DFT results

crystal & space group & method & remark & formation energy [eV per atom] \\
\hline
NbRu2CN2 & Amm2 & SevenNet-0 (machine-learned potential) & - & 0.0 \\
rhombohedral Ca2TlIO6 & #146 & GAM & - & -1.4 \\
Ti6Ga2BC & Fm-3m & rVV10 & - & -0.5 \\
tetragonal NaIn3 & #139 & r2SCAN meta-GGA & - & -0.1 \\
tetragonal SrRu2SiP & #107 & DFT (PBEsol) & - & -0.8 \\
tetragonal ZrRuIrSi2 & #119 & r2SCAN meta-GGA & - & -0.9 \\
orthorhombic Ir6Zn3Al2Ga & #71 & optB88-vdW & doubtful: it includes the strain energy of another functional's geometry & -0.5 \\
tetragonal BeZnSe2 & #122 & PET-MAD-S 1.6 (machine-learned potential) & - & -0.9 \\
monoclinic Cu2ZnSiS4 & #7 & PET-OMat-S (machine-learned potential) & - & -0.6 \\
CaSiPAs & I212121 & optB88-vdW & doubtful: it includes the strain energy of another functional's geometry & -0.7 \\
cubic NbCo4Ga & #216 & PET-OMat-S (machine-learned potential) & - & -0.1 \\
rhombohedral CaCdZn2Te4 & #160 & r2SCAN+D3(BJ)-ATM & - & -0.7 \\